First-principles data

bare Rh(111), surface Rh atom (bonded to 9 Rh, and to N and Hf of the adsorbate; 0.2 Å above the adsorbate-free surface's top heavy atom; one of 3 alike) beside intact adsorbed Hf(NMe2)4, coverage 1.01 per nm² by RPBE ΔSCF on r2SCAN+rVV10 geometries (remark: its lab check passed, but had no case like this) => Rh 3d5/2 core-level binding energy (CLBE, Fermi-level reference, aligned to one measured peak) 307.14 eV, ΔE_B(Rh 3d5/2) relative to the substrate line -0.08 eV
amorphous In-Ga-Zn-O (In:Ga:Zn = 4:2:3), O atom (neighbours Zn at 1.95 Å (which has 4 O), Zn at 2.04 Å (4 O), In at 2.13 Å (6 O), In at 2.32 Å (6 O)), defect-free, quenched sample 5 by LAK ΔSCF on r2SCAN geometries (remark: not checked against measurements; a learned potential made the glass) => E_B(O 1s) − ⟨E_B(O 1s, defect-free film)⟩ -0.25 eV
reaction Ir(EtCp)(chd)* → Ir(cyclo[C(CHCH3)CHCHCHCH])(chd)* + H* on Ir(111) precovered with 5.0 O per nm², 1.61 nm² cell, chd: 1,3-cyclohexadiene by r2SCAN+rVV10//rev-vdW-DF2 (remark: the same calculation in rev-vdW-DF2 missed its lab check on clean surfaces' barriers) => change in apparent activation energy relative to the clean surface, both measured from the gas phase -0.05 eV
amorphous InGaZnO4 of low density (5.24 g/cm³), Ga atom (neighbours O at 1.83, 1.84 and 1.86 Å; H at 1.63 Å; nearest metal Zn at 3.10 Å; 1.63 Å from the defect) at an O vacancy holding one H (charge -1; as H on metal; the missing O was bonded to 1 In, 1 Ga and 1 Zn; nearest metals Zn at 1.6 Å, Ga at 2.1 Å, In at 2.7 Å, In at 3.6 Å and In at 3.7 Å) by r2SCAN meta-GGA (remark: not checked against measurements; a learned potential made the glass; metals trap two of the electrons, and in HSE06 such forms are almost never as stable as charge +1; includes a lasting rearrangement of the glass; without the cell's charged background, about 0.2 eV higher per unit of positive charge; with the core hole its sign may differ) => Ga 1s BE shift (initial state only) vs. mean Ga BE of the defect-free film 0.76 eV, change in the atom's initial-state Ga 1s binding energy on introducing the defect 0.47 eV
eighth transition state in the aqueous cleavage of the Si-N bond of Si(NH2)2(OH)-NHSiH3 (a cluster model of silicon nitride) by water (helped by H2PO4⁻), 3 further explicit waters, etchant at 1 mol/L, associative path; at this point: Si-N breaks by ωB97M-V/SMD//B3LYP-D4 => WBI of the Si–N bond to the leaving group 0.18, IAO charge on the central Si atom 1.82 e, IAO-derived partial atomic charge on the N being displaced -0.98 e
orthorhombic Li7Sn2 in Cmmm, #65, r2SCAN structure, axes c < a < b by r2SCAN+SOC + Boltzmann transport with a constant relaxation time (remark: the same calculation in r2SCAN missed its lab check on Hall coefficients for a constant mean free path; a component's sign depends on the scattering that is assumed; so anisotropic that a polycrystal's value can lie far from the mean) => weak-field ordinary Hall coefficient at 295 K with the magnetic field along the a axis -4.83 ×10⁻¹⁰ m³/C, ordinary Hall coefficient for B ∥ b and ω_cτ ≪ 1 at 295 K (R_H < 0 for electrons) 0.086 ×10⁻¹⁰ m³/C, initial slope dρ_H/dB of the ordinary Hall resistivity at 295 K for B ∥ c (negative if electron-like) -18.9 ×10⁻¹⁰ m³/C, direction-averaged ordinary low-field Hall coefficient R_H at 295 K (negative for electrons) -7.89 ×10⁻¹⁰ m³/C
amorphous In-Ga-Zn-O (In:Ga:Zn = 5:1:3), In atom (bonded to 6 O; 3.82 Å from the defect) at an O vacancy holding one H (charge +1; as H on metal; the missing O was bonded to 3 In and 1 Zn; nearest metals In at 1.9 Å, In at 2.5 Å, In at 2.5 Å, Zn at 2.6 Å and In at 3.3 Å) by HSE06 on r2SCAN geometries (remark: such values missed their lab check, which had only other elements; a learned potential made the glass; includes a lasting rearrangement of the glass) => nuclear quadrupole interaction constant C_Q(¹¹⁵In) 110 MHz
gas-phase reaction Ir(C5Me5)(chd) + NH3 → Ir(NH2)(chd) + C5Me5H, chd: 1,3-cyclohexadiene by ωB97M(2)//PBE0-D3(BJ) (remark: not checked against measurements) => ΔH(298 K) of reaction 231.4 kJ mol⁻¹
clean NiAl(110) surface, O atom (bonded to C, and to Al of the surface; accepting an H bond from O) of intact adsorbed hexafluoroacetylacetone (enol), coverage 1.08 per nm² by r2SCAN ΔSCF on r2SCAN+rVV10 geometries (remark: not checked against measurements) => core-level O 1s binding-energy shift (relative to O bonded to C in gaseous Hhfac, after adding the adsorbate-free surface's work function) -2.91 eV, initial-state part of the O 1s shift (relative to O bonded to C in gaseous Hhfac, after adding the adsorbate-free surface's work function) -0.44 eV, final-state (screening) part of the O 1s shift (relative to O bonded to C in gaseous Hhfac, after adding the adsorbate-free surface's work function) -2.47 eV
α-quartz silicon dioxide, substitutional Sn impurity at the Si site next to a substitutional Mg impurity at the Si site, net spin 2 μB at charge +2 and 1 μB at charge +1, in a metastable form at charge +1 by r2SCAN meta-GGA (remark: it has rearranged away from the named sites; the same atoms are lower as another defect; one charge would lose its carrier to a band; from an extrapolated curve; such values missed their lab check) => Franck–Condon shift d_FC in charge state +2, from the geometry of charge state +1 0.84 eV, Huang–Rhys factor S for relaxation in charge state +2 from the geometry of charge state +1 22
H-terminated Si(100)-(2×1) (initially one H per dimer atom) with 0.8 H atoms per nm² replaced by F, recoil ejection of SiF from the surface, kick along the outward normal to the group SiF as a whole, which has 3 Si-Si bonds to the surface and whose Si lies 1.51 Å below the highest atom, 1.18 nm² cell at 0 K by RPBE on r2SCAN geometries (remark: the same calculation in r2SCAN missed its lab check on differences between elements' cohesive energies) => E_removal (neutral SiF to infinite separation, unrelaxed) 5.70 eV
GaSb in F-43m, interstitial Cu at the coherent twin boundary on (111), a rotation twin, charge +1 by r2SCAN meta-GGA => Bader charge of Cu at the lowest-energy site in the fault 0.06 e, distance between copper and its closest atom at the energetically most favorable site in the fault 2.485 angstrom, Bader charge on Cu in the bulk-like region far from the fault 0.10 e, Cu nearest-neighbour distance far from the fault plane 2.588 angstrom
amorphous In-Ga-Zn-O (In:Ga:Zn = 1:1:2), In atom (bonded to 6 O; 2.35 Å from the defect) at an O vacancy holding one H (charge +1; as H on metal; the missing O was bonded to 3 In and 1 Zn; nearest metals Zn at 1.9 Å, In at 2.2 Å, In at 2.3 Å, In at 2.7 Å and Zn at 3.6 Å) by r2SCAN meta-GGA (remark: not checked against measurements; a learned potential made the glass; includes a lasting rearrangement of the glass; without the cell's charged background, about 0.2 eV higher per unit of positive charge; with the core hole its sign may differ) => In 1s BE shift (initial state only) vs. mean In BE of the defect-free film 0.32 eV, change in the atom's initial-state In 1s binding energy on introducing the defect 0.08 eV
baddeleyite-type hafnium dioxide, substitutional Os impurity at the Hf site, net spin 1 μB at charge +3 and 2 μB at charge +2 by HSE06 hybrid DFT (remark: such energies were too low in their lab check) => vertical luminescence energy for conduction-band electron capture, initial defect charge +3 4.38 eV
SiH3 on the bare ruthenium (0001) surface, coverage 0.99 per nm², reacted: split into SiH (on Ru) and 2 × H (on Ru), 2 Si-H bonds opened by r2SCAN+rVV10 (remark: this method missed its lab check; other products may be lower) => reactive adsorption energy relative to the gas-phase molecule (negative = exothermic) -4.73 eV
beta-Si3N4 in P63/m, interstitial Si, charge -1, spin 1/2, about Cs symmetry, nucleus: N with 3 Si at 1.74 to 1.76 Å, 2.89 Å from the atom with the most spin by r2SCAN on HSE06 geometries (remark: in a test radical the isotropic part was over 25% off the all-electron value) => isotropic part of the nitrogen-14 hyperfine tensor -1.50 MHz, nitrogen-14 anisotropic hyperfine parameter (A∥ − a)/2 -0.25 MHz